Computed values

At the r2SCAN+rVV10 level, a surface Ru atom (bonded to 6 Al and 4 Ru, and to 2 C and Ni of the adsorbate; 0.2 Å above the adsorbate-free surface's top heavy atom; one of 2 alike) beside intact adsorbed NiCp2 on clean RuAl(110) (coverage 1.00 per nm²) (remark: partly dissociated, with a bond stretched by over 18%) shows a Ru(surface)-Ni(adsorbate) bond distance of 2.49 Å.